Calculated properties

Compound & Space group & System & Theory & Remark & Result \\
\hline
HfSnS2Te2 & P3m1 & neutral S vacancy (site 1 of 4), 36-atom cell & r²SCAN+D3(BJ) & - & near-Fermi-level density of states (DOS, window half-width ≈ 0.4 eV) 0.388 states/eV per atom \\
orthorhombic Ag1 Cu1 Ni1 Sn1 & No. 40 & gold dopant on a copper site (AuCu), substitution level 1/8 & HSE12s & - & near-Fermi-level density of states (DOS, window half-width ≈ 0.4 eV) 0.300 states/eV per atom \\
tetragonal Ca2 Ga1 Pt4 Si3 & No. 115 & - & N12 & - & near-Fermi-level density of states (DOS, window half-width ≈ 0.4 eV) 0.507 states/eV per atom \\
Ru15Rh & Amm2 & neutral Rh-on-Ru antisite (site 11 of 11), 48-atom cell & DFT-HSE06 & - & near-Fermi-level density of states (DOS, window half-width ≈ 0.4 eV) 0.665 states/eV per atom \\
monoclinic Ag1 Au2 Cu2 Pd2 & No. 12 & neutral vacant palladium site (VPd), 28 atoms/cell & MS0 & - & near-Fermi-level density of states (DOS, window half-width ≈ 0.4 eV) 0.337 states/eV per atom \\
trigonal Co8 Nb3 Ti1 & No. 156 & zirconium dopant on a niobium site (ZrNb) (next to 12 Co and 4 Nb), substitution level 1/9 & DFT-r2SCAN & doubtful & near-Fermi-level density of states (DOS, window half-width ≈ 0.4 eV) 1.229 states/eV per atom; DOS spin polarization near E$_F$ -19.86 %; total spin magnetic moment of the cell 34.5 μB; max. atomic spin moment m$_s$ 1.740 μB \\
tetragonal Mg1 Ni4 P2 & No. 136 & - & v2-sregTM & - & near-Fermi-level density of states (DOS, window half-width ≈ 0.4 eV) 0.537 states/eV per atom \\
Ta2NbMoC3 & R3m & - & DFT (LDA) & - & near-Fermi-level density of states (DOS, window half-width ≈ 0.4 eV) 0.439 states/eV per atom \\
trigonal C2 Nb3 Sn2 Ti1 & No. 156 & arsenic dopant on a tin site (AsSn) (next to 6 Nb and 6 Sn), substitution level 1/8 & DFT-HSE06 & - & near-Fermi-level density of states (DOS, window half-width ≈ 0.4 eV) 0.360 states/eV per atom \\
tetragonal Al3 Cu1 & No. 139 & - & optB86b-vdW & - & near-Fermi-level density of states (DOS, window half-width ≈ 0.4 eV) 0.367 states/eV per atom \\
tetragonal Ag1 Sc2 Si2 & No. 127 & neutral interstitial xenon atom (Xe$_{i}$), 30 atoms/cell & MS-PBEl & - & near-Fermi-level density of states (DOS, window half-width ≈ 0.4 eV) 0.376 states/eV per atom \\
rhombohedral Al1 Fe1 Mn1 Mo1 V1 & No. 160 & - & DFT-HSE06 & - & near-Fermi-level density of states (DOS, window half-width ≈ 0.4 eV) 0.360 states/eV per atom \\
trigonal C1 N1 Ti2 & No. 156 & - & DFT-r2SCAN & - & near-Fermi-level density of states (DOS, window half-width ≈ 0.4 eV) 0.303 states/eV per atom \\
Ca2RhPdSn4 & Amm2 & neutral Sn-on-Pd antisite, 32-atom cell & DFT-r2SCAN & - & near-Fermi-level density of states (DOS, window half-width ≈ 0.4 eV) 0.360 states/eV per atom \\
orthorhombic TiNiSi & - & neutral nickel antisite on the silicon site (NiSi), 24 atoms/cell & DFT-PBEsol & - & near-Fermi-level density of states (DOS, window half-width ≈ 0.4 eV) 0.696 states/eV per atom \\
trigonal Bi1 Ni1 Te1 & No. 156 & antimony dopant on a bismuth site (SbBi), substitution level 1/9 & r²SCAN+SOC & - & near-Fermi-level density of states (DOS, window half-width ≈ 0.4 eV) 0.428 states/eV per atom \\
δ-WC & - & - & DFT-r2SCAN & - & near-Fermi-level density of states (DOS, window half-width ≈ 0.4 eV) 0.146 states/eV per atom \\
hexagonal Co9 Ir2 Ru1 & No. 187 & iron dopant on a cobalt site (FeCo) (site 5 of 5), 11.1% Fe doping & DFT-HSE06 & doubtful: the cells may be in different spin or electronic states, so their differences needn't come from the stated change & near-Fermi-level density of states (DOS, window half-width ≈ 0.4 eV) 0.487 states/eV per atom; DOS spin polarization near E$_F$ -22.07 %; total spin magnetic moment of the cell 18.37 μB \\
rhombohedral Ir1 Rh3 Sr2 & No. 166 & - & DFT-r2SCAN & - & near-Fermi-level density of states (DOS, window half-width ≈ 0.4 eV) 1.027 states/eV per atom \\
hexagonal Al1 Zn7 & No. 187 & neutral vacant zinc site (VZn) (site 2 of 3), 48 atoms/cell & r²SCAN+D3(BJ)-ATM & - & near-Fermi-level density of states (DOS, window half-width ≈ 0.4 eV) 0.199 states/eV per atom \\
tetragonal Ag1 Ba1 Ge1 Mg2 & No. 107 & tin dopant on a germanium site (SnGe), substitution level 1/5 & TM & - & near-Fermi-level density of states (DOS, window half-width ≈ 0.4 eV) 0.466 states/eV per atom \\
PtPdF5 & C2/c & - & DFT-HSE06 & doubtful: a missing or small moment may come from starting with too little spin, or none & near-Fermi-level density of states (DOS, window half-width ≈ 0.4 eV) 0.357 states/eV per atom \\
tetragonal Co1 Ir2 Ru1 & No. 119 & - & DFT-HSE06 & - & near-Fermi-level density of states (DOS, window half-width ≈ 0.4 eV) 0.838 states/eV per atom \\
orthorhombic Cl5 I1 Ru2 & No. 38 & neutral vacant ruthenium site (VRu), 32 atoms/cell & DFT (LDA) & - & near-Fermi-level density of states (DOS, window half-width ≈ 0.4 eV) 0.855 states/eV per atom \\